Calculated properties

crystal  symmetry  case  method  remark  result
BiLi2NbS6  R-3  on the lattice of Li2TaNbS6  PBE  -  electronic DOS in a window of about ±0.2 eV centered on the Fermi energy 0.655 states/eV per atom
CoRu2Si6  Immm  -  MACE-MPA-0 (machine-learned potential)  -  volume per atom 14.2 A^3/atom
HfO4Zr  P-4m2  -  HSE06  -  computed band gap 5.90 eV
Ta2WMoSi8  Cmm2  -3% biaxial strain in the (100) plane  PBE  -  electronic DOS in a window of about ±0.4 eV centered on the Fermi energy 0.229 states/eV per atom; strain energy E_s 45.91 meV atom⁻¹; average in-plane stress (tensile positive) -18.55 GPa
Ag3Ni3Sn2  R3m  -  PBEsol  -  formation energy from the elements 0.09 eV/atom
Cr2HfN7Ti4  R3m  -  MACE-MPA-0 (machine-learned potential)  without LO-TO splitting  ω_max(Γ) 541 1/cm
NbO4Ti  P-4m2  -  LDA  -  formation energy from the elements -3.11 eV/atom
AlInO3  R3c  +1% biaxial strain in the (10-10) plane, other dimensions held  PBE  -  average electron effective mass 0.26 mₑ